Compound	Space group	Functional	Remark	E$_{form}$ [eV/atom]
Rh$_9$WCr$_2$	P-3m1, no. 164	WC	doubtful: it includes the strain energy of another functional's geometry	-0.17
Mo3Ag	Immm	r²SCAN+SOC	-	0.48
Al$_4$In$_2$P$_3$As$_3$	P3m1, no. 156	hybrid DFT (HSE06)	doubtful: it includes the strain energy of another functional's geometry	-0.54
Pt4Pd6LiAu	I4/mmm	hybrid DFT (HSE06)	-	-0.15